Calculated properties

A Si atom (bonded to 4 Si at 2.34 to 2.36 Å; 3.8 Å from the defect's centre; 6.5 Å into the Si from the other interface) at a Si vacancy (charge -1; spin moment 1 μB; 8.6 Å into the Si from the interface) in a stack of (110)Si/SiO₂ structure was studied in PBEsol ΔSCF on HSE06 geometries (remark: atoms' shifts narrowly missed their lab check; one small model of the interface; the mean of any spin-split line; the frozen core made Si's shifts 12% too large in test molecules), where its Si 2p XPS chemical shift from the mean binding energy inside the defect-free silicon equals -0.38 eV.
Within r²SCAN ΔSCF on HSE06 geometries, a Si atom (bonded to 4 O at 1.59 to 1.74 Å; 0.0 Å from the defect's centre; 0.6 Å into the amorphous SiO2 from the interface) at a regular Si atom (as a self-trapping site) (charge +2; 0.6 Å into the amorphous SiO2 from the interface) in a stack of m-HfO₂(001) on a-SiO₂ (remark: atoms' shifts narrowly missed their lab check; one small model of the interface; the frozen core made Si's shifts 12% too large in test molecules) is found to have a Si 2p core-electron binding energy shift (ΔCEBE), zeroed at the interior average of the amorphous SiO₂ film without the defect of 0.78 eV.
A Si atom (bonded to 1 O at 1.62 Å and 3 N at 1.72 to 1.79 Å; bonded to the added O; 3.1 Å into the amorphous Si3N4 from the interface) at interstitial O (charge 0; 2.4 Å into the amorphous Si3N4 from the interface) in a stack of layer of SiO₂ on top of Si₃N₄ was studied in r²SCAN ΔSCF on HSE06 geometries (remark: atoms' shifts narrowly missed their lab check; one small model of the interface; atoms move off their sites; the frozen core made Si's shifts 12% too large in test molecules), where its E_B(Si 2p, with defect) − E_B(Si 2p, same atom without defect) equals 0.28 eV.
A Si atom (bonded to 1 H at 1.47 Å, 2 O at 1.64 to 1.68 Å and 1 N at 1.76 Å; bonded to the added H; 1.7 Å into the amorphous Si4O5N2 from the interface) at an O vacancy with added H (charge 0; spin moment 1 μB; 0.3 Å into the amorphous Si4O5N2 from the interface) in a stack of Si4O5N2 on Si(001) was studied in PBEsol ΔSCF on HSE06 geometries (remark: atoms' shifts narrowly missed their lab check; one small model of the interface; the mean of any spin-split line; the frozen core made Si's shifts 12% too large in test molecules; includes this model's interface dipole), where its Si 2p XPS chemical shift from the mean binding energy inside the defect-free silicon equals 3.01 eV.